Calculated properties

formula  symmetry  functional  remark  average electron effective mass [m_0]
ZnNa4P2  R-3m  DFT (r2SCAN)  -  0.23
KNaMg2Bi2  P4mm  DFT (PBEsol)  doubtful: the gap is so narrow that the bands may be inverted  0.03
Sn2HfS3Se3  P3m1  HSE06+D3(BJ)  -  0.43
HgK2BrCl3  Cm  DFT (r2SCAN)  -  0.49
half-Heusler CoTiSb  -  AM05  -  2.12
TiCdCu2S4  I-42m  N12  -  0.89
Mg2Cd3Se2S3  Cm  WC  -  0.15
scheelite NbLuO4  -  N12  -  2.29
Ba4TeO3  Pm-3m  TPSS  -  0.44
AlAgSTe  Cc  optB86b-vdW  -  0.15
BeMgSi2P4  I-4  DFT (PBEsol)  -  0.42
MgAg2SiS4  I-4  DFT (r2SCAN)  -  0.25
AgYSrSe3  Cmcm  r2SCAN+D3(BJ)-ATM  -  0.70
VMg2O3  Immm  MGGAC  -  0.39
MgB2S4  I4/m  DFT (LDA)  -  0.58
Ga4CdP4Se  R3m  DFT (LDA)  -  0.09